DFT results

formula & theory & remark & ΔE$_{ads}$ from the free atom (negative = exothermic) [eV] \\
\hline
a single Ru adatom on Cu(111) with Bi in a quarter of its top layer & r2SCAN+rVV10 & this method missed its lab check on metal adatoms; the adatom is metastable, as it's lower once it enters or rearranges the surface; functionals disagree on its spin; the added element's arrangement is assumed & -3.809 \\